- PuSi (space group Pnma): PBEsol+SOC density of states within about 0.4 eV of the Fermi level 2.527 states/eV per atom, largest spin moment on one atom 4.769 μB, largest orbital moment on one atom, in size 2.443 μB